Calculated properties

| Formula | Space group | Method | Birefringence | Refractive index (RI) | experiment |
|---|---|---|---|---|---|
| ZnGeAsP | I212121, #24 | r2SCANh, of the electrons alone, at long wavelengths | 0.045 | 3.279 | - |
| BaY2(SeO3)4 | P-1 | r2SCANh, of the electrons alone, at long wavelengths | 0.100 | 1.716 | - |
| Mg2Si2As3P | C2, #5 | r2SCANh, of the electrons alone, at long wavelengths | 0.060 | 2.835 | - |
| MgMnF5 | P-1 | HSE06, on the structure from r2SCAN+U, of the electrons alone, at long wavelengths | 0.062 | 1.470 | - |
| magnesium silicide | Fm-3m, #225 | HSEsol, of the electrons alone, at long wavelengths | 0.000 | 3.594 | refractive index 3.65 |
| Ag2MnSnS4 | I-4, #82 | HSE06, on the structure from r2SCAN, of the electrons alone, at long wavelengths | 0.016 | 2.412 | - |
| ScMo2O6 | P21/c, #14 | HSE06, of the electrons alone, at long wavelengths | 0.362 | 2.773 | - |
| strontium pyroniobate | Cmcm, #63 | r2SCANh, of the electrons alone, at long wavelengths | 0.107 | 2.067 | Sr2Nb2O7 (Cmc21): refractive index 2.16 (at 589 nm, middle principal value) |
| scheelite-type silver pertechnetate | - | r2SCAN, of the electrons alone, at long wavelengths | 0.042 | 2.263 | - |
| Sr2MgP2 | Cmc21 | HSEsol, of the electrons alone, at long wavelengths | 0.045 | 2.609 | - |
| LiSiBO4 | I-4, #82 | r2SCAN, of the electrons alone, at long wavelengths | 0.010 | 1.618 | - |
| CsGaS2-mC16 | - | r2SCAN, of the electrons alone, at long wavelengths | 0.227 | 1.878 | - |